{"compound": "2H-SiGe", "method": "DFT-r2SCAN", "wavenumber of the lowest-lying optical phonon at the Brillouin zone centre (negative if imaginary) [cm^-1]": 76.88}
{"compound": "GdLaAg4Sn4", "space_group": "P4mm", "system": "+2% biaxial strain in the (110) plane", "method": "DFT-PBEsol", "length of lattice vector a [Å]": 4.471, "unit-cell parameter c [Å]": 12.00, "ρ_calc [g/cm3]": 8.333, "mean nearest-neighbor separation [Å]": 2.838, "smallest first-neighbour distance of silver [Å]": 2.628, "longest Ag–X distance (X = first-shell neighbor) [Å]": 2.834}